Relaxed structures from a DFT study of interstitial H at the Zn core of the 30° Shockley partial in ZnTe (F-43m)

They can include metastable forms and reference structures, such as a clean host or a free molecule. Learned potentials proposed many of the starting structures, and made any amorphous part.

The defect in the perfect supercell (HTe288Zn288, charge -1), relaxed in r2SCAN:
577
Lattice="22.469 -21.184 0 22.469 21.184 0 0 0 17.2967" pbc="T T T"
H 35.052 -6.249 0
Zn 35.819 -6.792 1.435
Zn 31.225 -3.543 2.142
Zn 21.226 -17.656 2.16
Te 21.223 -15.007 2.16
Te 28.709 -15.015 2.16
Zn 16.231 -14.123 2.16
Zn 23.72 -14.127 2.161
Te 16.23 -11.475 2.16
Te 23.716 -11.48 2.161
Te 31.203 -11.492 2.158
Zn 11.237 -10.592 2.16
Zn 18.727 -10.595 2.16
Zn 26.215 -10.598 2.161
Te 26.196 -7.95 2.167
Te 33.606 -7.999 2.173
Te 11.238 -7.944 2.16
Te 18.725 -7.947 2.16
Zn 13.734 -7.062 2.16
Zn 21.222 -7.065 2.16
Zn 28.692 -7.067 2.174
Te 6.246 -4.415 2.16
Te 13.736 -4.415 2.16
Te 21.226 -4.417 2.16
Te 28.717 -4.418 2.162
Te 36.219 -4.304 2.173
Zn 8.741 -3.532 2.16
Zn 16.233 -3.532 2.16
Zn 23.725 -3.536 2.16
Zn 38.735 -3.528 2.172
Te 1.253 -0.887 2.161
Te 8.743 -0.885 2.16
Te 16.233 -0.886 2.16
Te 23.724 -0.887 2.159
Te 31.212 -0.887 2.162
Te 38.71 -0.874 2.158
Zn 3.747 -0.005 2.16
Zn 11.239 0 2.16
Zn 18.731 -0.003 2.159
Zn 26.223 -0.006 2.159
Zn 33.702 0.02 2.174
Zn 41.202 0.002 2.159
Te 3.747 2.642 2.16
Te 11.24 2.644 2.16
Te 18.731 2.642 2.16
Te 26.22 2.643 2.159
Te 33.703 2.667 2.167
Te 41.2 2.651 2.16
Zn 6.244 3.524 2.16
Zn 13.738 3.531 2.16
Zn 21.226 3.529 2.16
Zn 28.717 3.527 2.16
Zn 36.205 3.532 2.161
Te 13.74 6.172 2.162
Te 21.226 6.174 2.16
Te 28.715 6.176 2.16
Te 36.203 6.182 2.161
Zn 8.739 7.051 2.159
Zn 16.243 7.052 2.173
Zn 23.72 7.059 2.159
Zn 31.209 7.062 2.16
Te 16.242 9.683 2.193
Te 23.723 9.706 2.16
Te 31.21 9.711 2.16
Zn 11.245 10.554 2.172
Zn 18.725 10.591 2.158
Zn 26.215 10.589 2.16
Te 18.753 13.235 2.193
Te 26.221 13.237 2.16
Zn 21.234 14.112 2.173
Zn 28.713 14.121 2.159
Te 21.229 16.764 2.162
Zn 23.719 17.647 2.16
Te 14.898 13.297 4.185
Te 22.473 -18.541 4.322
Zn 24.968 -17.658 4.322
Te 17.478 -15.008 4.322
Te 24.968 -15.01 4.322
Zn 19.974 -14.127 4.323
Zn 27.466 -14.126 4.322
Te 12.486 -11.474 4.322
Te 19.973 -11.479 4.323
Te 27.464 -11.479 4.322
Zn 14.982 -10.593 4.322
Zn 22.471 -10.597 4.323
Zn 29.966 -10.596 4.322
Te 14.982 -7.945 4.322
Te 22.463 -7.949 4.325
Te 29.949 -7.948 4.33
Zn 9.989 -7.062 4.322
Zn 17.478 -7.063 4.322
Zn 24.959 -7.066 4.329
Te 9.991 -4.414 4.322
Te 17.48 -4.416 4.322
Te 24.97 -4.417 4.323
Te 32.461 -4.418 4.319
Te 39.956 -4.439 4.328
Zn 4.996 -3.533 4.322
Zn 12.487 -3.531 4.322
Zn 19.978 -3.534 4.322
Zn 27.472 -3.537 4.322
Te 4.998 -0.885 4.322
Te 12.488 -0.885 4.322
Te 19.979 -0.887 4.322
Te 27.467 -0.887 4.323
Te 34.951 -0.873 4.33
Te 42.445 -0.891 4.321
Zn 7.494 0 4.322
Zn 14.985 -0.001 4.322
Zn 22.476 -0.004 4.321
Zn 29.967 -0.007 4.322
Zn 37.453 -0.007 4.322
Te 7.496 2.646 4.322
Te 14.986 2.643 4.323
Te 22.475 2.643 4.321
Te 29.963 2.645 4.323
Te 37.452 2.647 4.322
Zn 9.993 3.534 4.322
Zn 17.485 3.523 4.326
Zn 24.971 3.527 4.321
Zn 32.456 3.538 4.329
Zn 39.947 3.526 4.322
Te 9.995 6.178 4.321
Te 17.489 6.163 4.331
Te 24.971 6.175 4.321
Te 32.456 6.186 4.325
Zn 12.496 7.069 4.324
Zn 19.979 7.061 4.324
Zn 27.466 7.059 4.322
Zn 34.955 7.061 4.323
Te 12.51 9.707 4.328
Te 19.979 9.704 4.325
Te 27.467 9.707 4.322
Zn 22.471 10.586 4.324
Zn 29.96 10.592 4.322
Zn 14.997 10.699 4.332
Te 22.487 13.234 4.331
Te 29.963 13.24 4.322
Zn 17.38 14.07 4.332
Zn 24.975 14.118 4.326
Te 24.972 16.767 4.323
Zn 19.969 17.638 4.324
Zn 22.469 21.176 4.322
Zn 32.456 -7.069 4.353
Zn 34.959 -3.53 4.353
Zn 36.279 -7.117 6.42
Zn 21.222 -17.66 6.484
Te 21.223 -15.01 6.484
Te 28.717 -15.007 6.484
Zn 16.23 -14.126 6.485
Zn 23.72 -14.127 6.484
Te 16.229 -11.477 6.484
Te 23.719 -11.479 6.484
Te 31.215 -11.476 6.484
Zn 11.237 -10.592 6.484
Zn 18.726 -10.596 6.484
Zn 26.218 -10.596 6.485
Te 11.238 -7.944 6.484
Te 18.722 -7.948 6.485
Te 26.21 -7.949 6.487
Te 33.731 -7.945 6.49
Zn 13.734 -7.062 6.484
Zn 21.219 -7.065 6.486
Zn 28.711 -7.069 6.491
Te 6.247 -4.414 6.484
Te 13.736 -4.415 6.484
Te 21.225 -4.418 6.484
Te 28.716 -4.418 6.485
Te 36.209 -4.439 6.49
Zn 8.742 -3.531 6.484
Zn 16.233 -3.532 6.484
Zn 23.723 -3.535 6.484
Zn 31.221 -3.541 6.483
Zn 38.697 -3.546 6.477
Te 1.252 -0.887 6.484
Te 8.744 -0.884 6.484
Te 16.234 -0.886 6.484
Te 23.723 -0.887 6.484
Te 31.212 -0.887 6.485
Te 38.7 -0.891 6.484
Zn 3.747 -0.003 6.484
Zn 11.24 0.002 6.484
Zn 18.732 -0.004 6.485
Zn 26.221 -0.005 6.484
Zn 33.709 0.001 6.491
Zn 41.193 -0.01 6.483
Te 3.75 2.645 6.484
Te 11.242 2.647 6.484
Te 18.733 2.64 6.488
Te 26.219 2.644 6.484
Te 41.196 2.642 6.484
Te 33.705 2.652 6.487
Zn 6.246 3.53 6.484
Zn 13.739 3.533 6.485
Zn 21.228 3.528 6.484
Zn 28.715 3.527 6.484
Zn 36.204 3.527 6.485
Te 13.74 6.175 6.486
Te 21.229 6.173 6.485
Te 28.715 6.176 6.484
Te 36.202 6.177 6.484
Zn 8.747 7.064 6.483
Zn 16.235 7.074 6.482
Zn 23.722 7.058 6.485
Zn 31.208 7.065 6.485
Te 16.23 9.713 6.475
Te 23.725 9.704 6.485
Te 31.21 9.712 6.484
Zn 11.249 10.596 6.477
Zn 18.723 10.593 6.487
Zn 26.217 10.589 6.484
Te 18.721 13.236 6.475
Te 26.223 13.237 6.488
Zn 21.211 14.112 6.482
Zn 28.715 14.122 6.485
Te 21.227 16.764 6.486
Zn 23.718 17.646 6.485
Te 22.472 -18.541 8.646
Zn 24.968 -17.657 8.646
Te 17.478 -15.01 8.646
Te 24.97 -15.009 8.646
Zn 19.974 -14.128 8.646
Zn 27.468 -14.124 8.646
Te 12.485 -11.475 8.646
Te 19.974 -11.479 8.646
Te 27.468 -11.477 8.646
Zn 14.981 -10.594 8.646
Zn 22.471 -10.597 8.646
Zn 29.969 -10.593 8.646
Te 14.98 -7.946 8.646
Te 22.466 -7.949 8.646
Te 29.969 -7.946 8.646
Zn 9.992 -7.061 8.646
Zn 17.476 -7.064 8.646
Zn 24.963 -7.066 8.646
Zn 32.481 -7.075 8.646
Te 9.992 -4.413 8.646
Te 17.48 -4.417 8.646
Te 24.97 -4.417 8.646
Te 32.465 -4.42 8.646
Te 39.946 -4.424 8.646
Zn 34.972 -3.552 8.646
Zn 4.996 -3.533 8.646
Zn 12.488 -3.53 8.646
Zn 19.978 -3.536 8.646
Zn 27.471 -3.536 8.646
Te 4.998 -0.885 8.646
Te 12.489 -0.883 8.646
Te 19.979 -0.89 8.646
Te 27.467 -0.887 8.646
Te 34.956 -0.892 8.646
Te 42.444 -0.89 8.646
Zn 7.494 0 8.646
Zn 14.987 0 8.646
Zn 22.476 -0.004 8.646
Zn 29.966 -0.006 8.646
Zn 37.451 -0.011 8.646
Te 7.496 2.647 8.646
Te 14.987 2.644 8.646
Te 22.476 2.642 8.646
Te 29.962 2.645 8.646
Te 37.451 2.642 8.646
Zn 9.993 3.534 8.646
Zn 17.483 3.535 8.646
Zn 24.972 3.527 8.646
Zn 32.457 3.534 8.646
Zn 39.947 3.523 8.646
Te 9.994 6.179 8.646
Te 17.481 6.179 8.646
Te 24.972 6.174 8.646
Te 32.456 6.183 8.646
Zn 12.494 7.071 8.646
Zn 19.977 7.061 8.646
Zn 27.467 7.058 8.646
Zn 34.954 7.06 8.646
Te 12.493 9.712 8.646
Te 19.979 9.704 8.646
Te 27.468 9.706 8.646
Zn 15.001 10.597 8.646
Zn 22.47 10.589 8.646
Zn 29.961 10.594 8.646
Te 14.985 13.236 8.646
Te 22.47 13.236 8.646
Te 29.966 13.241 8.646
Zn 17.478 14.101 8.646
Zn 24.963 14.117 8.646
Te 24.972 16.766 8.646
Zn 19.967 17.64 8.646
Zn 22.468 21.176 8.646
Zn 21.222 -17.66 10.808
Te 21.223 -15.01 10.808
Te 28.717 -15.007 10.808
Zn 16.23 -14.126 10.807
Zn 23.72 -14.127 10.808
Te 16.229 -11.477 10.808
Te 23.719 -11.479 10.808
Te 31.215 -11.476 10.809
Zn 11.237 -10.592 10.808
Zn 18.726 -10.596 10.807
Zn 26.218 -10.596 10.807
Te 11.238 -7.944 10.808
Te 18.722 -7.948 10.807
Te 26.21 -7.949 10.805
Te 33.731 -7.945 10.803
Zn 13.734 -7.062 10.808
Zn 21.219 -7.065 10.806
Zn 28.711 -7.069 10.802
Te 6.247 -4.414 10.808
Te 13.736 -4.415 10.808
Te 21.225 -4.418 10.808
Te 28.716 -4.418 10.807
Te 36.209 -4.44 10.803
Zn 8.742 -3.531 10.808
Zn 16.233 -3.532 10.808
Zn 23.723 -3.535 10.808
Zn 31.221 -3.541 10.809
Zn 38.697 -3.546 10.815
Te 1.252 -0.887 10.808
Te 8.744 -0.884 10.808
Te 16.234 -0.886 10.808
Te 23.723 -0.887 10.808
Te 31.212 -0.887 10.807
Te 38.7 -0.891 10.809
Zn 3.747 -0.003 10.808
Zn 11.24 0.002 10.808
Zn 18.732 -0.004 10.807
Zn 26.221 -0.005 10.808
Zn 33.709 0.001 10.802
Zn 41.193 -0.01 10.809
Te 3.75 2.645 10.808
Te 11.242 2.647 10.808
Te 18.733 2.64 10.804
Te 26.219 2.644 10.808
Te 41.196 2.642 10.808
Te 33.705 2.652 10.805
Zn 6.246 3.53 10.808
Zn 13.739 3.533 10.807
Zn 21.228 3.528 10.808
Zn 28.715 3.527 10.808
Zn 36.204 3.527 10.807
Te 13.74 6.175 10.806
Te 21.229 6.173 10.806
Te 28.715 6.176 10.808
Te 36.202 6.177 10.808
Zn 8.747 7.064 10.809
Zn 16.235 7.074 10.809
Zn 23.722 7.058 10.807
Zn 31.208 7.065 10.807
Te 16.231 9.713 10.816
Te 23.725 9.704 10.806
Te 31.21 9.712 10.808
Zn 11.249 10.596 10.815
Zn 18.723 10.593 10.805
Zn 26.217 10.589 10.808
Te 18.722 13.236 10.816
Te 26.223 13.237 10.804
Zn 21.211 14.112 10.809
Zn 28.715 14.122 10.807
Te 21.227 16.764 10.806
Zn 23.718 17.646 10.807
Zn 36.279 -7.118 10.872
Zn 32.457 -7.069 12.94
Zn 34.959 -3.53 12.94
Te 22.473 -18.541 12.97
Zn 24.968 -17.658 12.97
Te 17.478 -15.008 12.97
Te 24.968 -15.01 12.97
Zn 19.974 -14.127 12.969
Zn 27.466 -14.126 12.97
Te 12.486 -11.474 12.97
Te 19.973 -11.479 12.969
Te 27.464 -11.479 12.97
Zn 14.982 -10.593 12.97
Zn 22.471 -10.597 12.969
Zn 29.966 -10.596 12.97
Te 14.982 -7.945 12.97
Te 22.463 -7.949 12.967
Te 29.95 -7.948 12.962
Zn 9.989 -7.062 12.97
Zn 17.478 -7.063 12.97
Zn 24.959 -7.066 12.963
Te 9.991 -4.414 12.97
Te 17.48 -4.416 12.97
Te 24.97 -4.417 12.969
Te 32.461 -4.418 12.973
Te 39.956 -4.439 12.964
Zn 4.996 -3.533 12.97
Zn 12.487 -3.531 12.97
Zn 19.978 -3.534 12.97
Zn 27.472 -3.537 12.97
Te 4.998 -0.885 12.97
Te 12.488 -0.885 12.97
Te 19.979 -0.887 12.97
Te 27.467 -0.887 12.969
Te 34.952 -0.874 12.962
Te 42.445 -0.891 12.971
Zn 7.494 0 12.97
Zn 14.985 -0.001 12.97
Zn 22.476 -0.004 12.971
Zn 29.967 -0.007 12.97
Zn 37.453 -0.007 12.97
Te 7.496 2.646 12.97
Te 14.986 2.643 12.969
Te 22.475 2.643 12.971
Te 29.963 2.645 12.969
Te 37.452 2.647 12.97
Zn 9.993 3.534 12.97
Zn 17.485 3.523 12.966
Zn 24.971 3.527 12.971
Zn 32.456 3.538 12.963
Zn 39.947 3.526 12.97
Te 9.995 6.178 12.971
Te 17.488 6.163 12.96
Te 24.971 6.175 12.971
Te 32.456 6.186 12.967
Zn 12.496 7.07 12.968
Zn 19.979 7.061 12.968
Zn 27.466 7.059 12.97
Zn 34.955 7.061 12.969
Te 12.511 9.707 12.964
Te 19.979 9.704 12.967
Te 27.467 9.707 12.97
Zn 22.471 10.586 12.968
Zn 29.96 10.592 12.97
Zn 14.997 10.699 12.959
Te 22.487 13.234 12.96
Te 29.963 13.24 12.97
Zn 17.38 14.069 12.959
Zn 24.975 14.118 12.966
Te 24.972 16.767 12.969
Zn 19.969 17.637 12.968
Zn 22.468 21.176 12.97
Te 14.899 13.297 13.106
Zn 21.226 -17.656 15.132
Te 21.223 -15.007 15.132
Te 28.71 -15.015 15.132
Zn 16.231 -14.123 15.131
Zn 23.72 -14.127 15.131
Te 16.23 -11.475 15.132
Te 23.716 -11.48 15.131
Te 31.203 -11.492 15.134
Zn 11.237 -10.592 15.132
Zn 18.727 -10.595 15.132
Zn 26.215 -10.598 15.131
Te 26.196 -7.95 15.125
Te 33.607 -7.999 15.12
Te 11.238 -7.944 15.132
Te 18.725 -7.947 15.132
Zn 13.734 -7.062 15.132
Zn 21.222 -7.065 15.132
Zn 28.692 -7.067 15.118
Te 6.246 -4.415 15.132
Te 13.736 -4.415 15.132
Te 21.226 -4.417 15.132
Te 28.717 -4.418 15.13
Te 36.219 -4.304 15.12
Zn 8.741 -3.532 15.132
Zn 16.233 -3.532 15.132
Zn 23.725 -3.536 15.132
Zn 38.734 -3.529 15.12
Te 1.253 -0.887 15.131
Te 8.743 -0.885 15.132
Te 16.233 -0.886 15.132
Te 23.724 -0.887 15.133
Te 31.213 -0.887 15.13
Te 38.71 -0.874 15.134
Zn 3.747 -0.005 15.132
Zn 11.239 -0.001 15.132
Zn 18.731 -0.003 15.133
Zn 26.223 -0.006 15.133
Zn 33.702 0.019 15.118
Zn 41.202 0.002 15.133
Te 3.747 2.642 15.132
Te 11.24 2.644 15.132
Te 18.731 2.642 15.132
Te 26.22 2.643 15.133
Te 33.703 2.667 15.125
Te 41.2 2.651 15.132
Zn 6.244 3.524 15.132
Zn 13.738 3.531 15.132
Zn 21.226 3.529 15.132
Zn 28.717 3.527 15.132
Zn 36.205 3.532 15.131
Te 13.74 6.172 15.13
Te 21.226 6.174 15.132
Te 28.715 6.176 15.132
Te 36.203 6.182 15.131
Zn 8.739 7.051 15.133
Zn 16.243 7.052 15.119
Zn 23.72 7.059 15.133
Zn 31.209 7.062 15.132
Te 16.242 9.683 15.099
Te 23.723 9.706 15.132
Te 31.21 9.711 15.132
Zn 11.245 10.555 15.12
Zn 18.725 10.591 15.133
Zn 26.215 10.589 15.132
Te 18.753 13.235 15.099
Te 26.221 13.237 15.132
Zn 21.234 14.111 15.119
Zn 28.713 14.121 15.133
Te 21.229 16.764 15.13
Zn 23.718 17.647 15.132
Zn 31.225 -3.543 15.15
Zn 35.816 -6.79 15.863
Te 22.473 -18.541 17.294
Zn 24.968 -17.66 17.294
Te 17.48 -15.002 17.294
Te 24.964 -15.013 17.294
Zn 19.977 -14.124 17.294
Zn 27.462 -14.132 17.294
Te 12.486 -11.474 17.294
Te 19.974 -11.476 17.294
Te 27.455 -11.487 17.294
Zn 14.982 -10.593 17.294
Zn 22.472 -10.596 17.294
Zn 29.955 -10.601 17.294
Te 29.884 -7.958 17.295
Te 14.982 -7.945 17.294
Te 22.467 -7.948 17.294
Zn 9.989 -7.062 17.294
Zn 17.478 -7.063 17.294
Zn 24.965 -7.066 17.294
Zn 32.384 -7.108 17.295
Te 9.991 -4.414 17.294
Te 17.481 -4.416 17.294
Te 24.971 -4.418 17.294
Te 32.476 -4.429 17.294
Te 39.958 -4.423 17.294
Zn 4.995 -3.534 17.294
Zn 12.487 -3.531 17.294
Zn 19.979 -3.534 17.294
Zn 27.473 -3.54 17.294
Zn 34.971 -3.448 17.295
Te 4.997 -0.886 17.294
Te 12.488 -0.885 17.294
Te 19.979 -0.888 17.294
Te 27.47 -0.889 17.294
Te 42.449 -0.887 17.294
Te 34.939 -0.808 17.295
Zn 0.003 -0.007 17.294
Zn 7.493 -0.003 17.294
Zn 14.985 0 17.294
Zn 22.477 -0.004 17.294
Zn 29.971 -0.006 17.294
Zn 37.455 0.006 17.294
Te 7.494 2.643 17.294
Te 14.986 2.644 17.294
Te 22.475 2.643 17.294
Te 29.964 2.645 17.294
Te 37.456 2.658 17.294
Zn 9.992 3.528 17.294
Zn 17.483 3.531 17.294
Zn 24.972 3.527 17.294
Zn 32.459 3.534 17.294
Zn 39.952 3.533 17.294
Te 9.992 6.171 17.294
Te 17.481 6.172 17.294
Te 24.971 6.175 17.294
Te 32.458 6.183 17.294
Zn 12.493 7.059 17.294
Zn 19.974 7.061 17.294
Zn 27.466 7.059 17.294
Zn 34.955 7.061 17.294
Te 12.496 9.699 17.294
Te 19.979 9.704 17.294
Te 27.467 9.707 17.294
Zn 15.025 10.5 17.294
Zn 22.469 10.59 17.294
Zn 29.96 10.592 17.294
Te 15.16 13.112 17.294
Te 22.476 13.237 17.294
Te 29.964 13.24 17.294
Zn 17.577 14.109 17.294
Zn 24.966 14.117 17.294
Te 24.971 16.767 17.294
Zn 19.977 17.643 17.294
